According to PW91, an atomically thin sheet of GeSSe (+2% equibiaxial in-plane strain) has an energy relative to the unstrained cell of 8.015 meV/atom and a mean in-plane stress, positive in tension of 1.798 N/m.
According to PBEsol, BaTiO3 (Amm2) (-0.8% biaxial strain in the (001) plane) has an energy relative to the unstrained cell of 2.048 meV/atom and a mean in-plane stress, positive in tension of -2.964 GPa.
According to PBE+D3, CdZn$_5$S$_5$Se (P3m1) (biaxially strained by +1% in the (11$\bar{2}$0) plane) has an energy relative to the unstrained cell of 1.620 meV/atom and a mean in-plane stress, positive in tension of 1.147 GPa.
According to optB88-vdW, Ge5Si3 (Cm) (+2% biaxial strain in the (001) plane) has an energy relative to the unstrained cell of 7.969 meV/atom and a mean in-plane stress, positive in tension of 2.722 GPa.
At the SevenNet-0 (machine-learned potential) level, GaTaCGe (P3m1) (-1% biaxial strain in the (0001) plane) (remark: doubtful: it relaxed to a cell whose proportions differ from the given one's by over 8%) shows an energy relative to the unstrained cell of 1.117 meV/atom and a mean in-plane stress, positive in tension of -1.040 GPa.
At the PBE level, Cd7ZnS4Te4 (R3m) (+2% uniaxial strain along [0001]) shows an energy relative to the unstrained cell of 2.268 meV/atom and a uniaxial stress, positive in tension of 1.226 GPa.
According to EDIP (force field), 33R-SiC (R3m) (-3% uniaxial strain along [1-100], other dimensions held) has an energy relative to the unstrained cell of 13.15 meV/atom and a uniaxial stress, positive in tension of -13.74 GPa.
According to PBEsol, GaAlAsSb (R3m) (+1.5% uniaxial strain along [0001], other dimensions held) has an energy relative to the unstrained cell of 2.042 meV/atom and a uniaxial stress, positive in tension of 1.776 GPa.
According to PBEsol, stannite Cu$_2$ZnSnS$_4$ (biaxially strained by +0.75% in the (110) plane) has an energy relative to the unstrained cell of 0.833 meV/atom and a mean in-plane stress, positive in tension of 1.013 GPa.
At the CHGNet 0.3.0 (machine-learned potential) level, MnFe2Ni (P4/mmm) (+2% uniaxial strain along [001], other dimensions held) shows an energy relative to the unstrained cell of 2.154 meV/atom and a uniaxial stress, positive in tension of 3.683 GPa.
According to r2SCAN, an atomically thin sheet of Hf$_2$ZrS$_4$Se$_2$ (+3.2% uniaxial strain along the shortest lattice vector, other dimensions fixed) has an energy relative to the unstrained cell of 9.649 meV/atom and a uniaxial stress, positive in tension of 2.434 N/m.
According to PBEsol, In$_8$P$_3$As$_5$ (Pm) (biaxially strained by +2% in the (001) plane) has an energy relative to the unstrained cell of 7.562 meV/atom and a mean in-plane stress, positive in tension of 2.217 GPa.
At the LDA level, InGa$_5$As$_5$Sb (P3m1) (under biaxial strain of +2.4% in the (0001) plane, other dimensions fixed) shows an energy relative to the unstrained cell of 12.51 meV/atom and a mean in-plane stress, positive in tension of 3.448 GPa.
At the optB88-vdW level, PdHg2Zn (Pmm2) (+3% biaxial strain in the (001) plane, other dimensions held) (remark: doubtful) shows an energy relative to the unstrained cell of 15.67 meV/atom.
According to RPBE, FeIr$_3$Sn$_4$ (R3) (biaxially strained by +1.6% in the (0001) plane) (remark: not the ground state; doubtful: it includes the strain energy of another functional's geometry) has an energy relative to the unstrained cell of -6.313 meV/atom.
At the PET-MAD-S 1.6 (machine-learned potential) level, NaLiTaNbO$_6$ (R3) (uniaxial strain ε = -0.5% along [1$\bar{1}$00]) shows an energy relative to the unstrained cell of 0.102 meV/atom and a uniaxial stress, positive in tension of -0.759 GPa.
At the PBEsol level, B20 MnSi (P213) (-1.6% biaxial strain in the (001) plane) (remark: doubtful) shows an energy relative to the unstrained cell of 8.908 meV/atom.
At the PET-OMat-S (machine-learned potential) level, Co$_2$PtNi$_2$ (R$\bar{3}$m) (biaxially strained by +0.8% in the (0001) plane) shows an energy relative to the unstrained cell of 2.094 meV/atom and a mean in-plane stress, positive in tension of 3.409 GPa.
According to PBEsol, an atomically thin sheet of W$_2$MoS$_5$Se (+1% uniaxial strain along the shortest lattice vector, other dimensions fixed) has an energy relative to the unstrained cell of 1.213 meV/atom and a uniaxial stress, positive in tension of 1.403 N/m.
According to MACE-MPA-0+D3(BJ) (machine-learned potential), Mg$_2$GeSiO$_6$ (R3) (under biaxial strain of -3.6% in the (0001) plane, other dimensions fixed) has an energy relative to the unstrained cell of 42.25 meV/atom and a mean in-plane stress, positive in tension of -21.77 GPa.
According to GFN1-xTB (tight binding), Nb (biaxially strained by -1% in the (001) plane) has an energy relative to the unstrained cell of 1.145 meV/atom and a mean in-plane stress, positive in tension of -1.284 GPa.
According to rigid-ion Morse (force field), GeSiO$_4$ (P2) (uniaxial strain ε = -1.5% along [001]) has an energy relative to the unstrained cell of 0.548 meV/atom and a uniaxial stress, positive in tension of -0.791 GPa.
According to PBE0+D4, Na2CaNI (P4/mmm) (+3% uniaxial strain along [100], other dimensions held) (remark: doubtful: it includes the strain energy of another functional's geometry) has an energy relative to the unstrained cell of 10.39 meV/atom.
According to PBEsol, GeSi5N8 (I-4) (+1% biaxial strain in the (001) plane) has an energy relative to the unstrained cell of 2.044 meV/atom and a mean in-plane stress, positive in tension of 3.368 GPa.
According to PET-MAD-S 1.6 (machine-learned potential), Cu$_2$PbGeS$_4$ (I$\bar{4}$) (biaxially strained by +2.4% in the (001) plane) has an energy relative to the unstrained cell of 3.196 meV/atom and a mean in-plane stress, positive in tension of 0.973 GPa.
At the PBEsol level, CaHgOS (P63mc) (+1.6% biaxial strain in the (0001) plane, other dimensions held) shows an energy relative to the unstrained cell of 4.756 meV/atom and a mean in-plane stress, positive in tension of 2.370 GPa.
According to PET-OMat-S (machine-learned potential), Zn$_2$GeSiN$_4$ (P2$_1$) (under biaxial strain of +4.5% in the (100) plane, other dimensions fixed) has an energy relative to the unstrained cell of 53.87 meV/atom and a mean in-plane stress, positive in tension of 15.43 GPa.
According to PET-MAD-S 1.6 (machine-learned potential), In2TeS (Fmmm) (+2% biaxial strain in the (100) plane, other dimensions held) has an energy relative to the unstrained cell of 3.147 meV/atom and a mean in-plane stress, positive in tension of 0.810 GPa.
At the PBEsol level, In$_3$Ga$_2$AlP$_6$ (P3m1) (biaxially strained by +2.4% in the (0001) plane) shows an energy relative to the unstrained cell of 12.07 meV/atom and a mean in-plane stress, positive in tension of 3.486 GPa.
At the MACE-MPA-0 (machine-learned potential) level, Zr$_2$CrSi$_6$ (C222) (biaxially strained by -2.4% in the (100) plane) shows an energy relative to the unstrained cell of 19.35 meV/atom and a mean in-plane stress, positive in tension of -9.141 GPa.
At the SevenNet-0 (machine-learned potential) level, Pb$_2$ZrTiO$_6$ (Amm2) (under biaxial strain of +2.25% in the (001) plane, other dimensions fixed) shows an energy relative to the unstrained cell of 11.29 meV/atom and a mean in-plane stress, positive in tension of 5.289 GPa.
According to PET-MAD-S 1.6 (machine-learned potential), B$_2$NP (R3m) (biaxially strained by +1.6% in the (11$\bar{2}$0) plane) has an energy relative to the unstrained cell of 6.958 meV/atom and a mean in-plane stress, positive in tension of 7.586 GPa.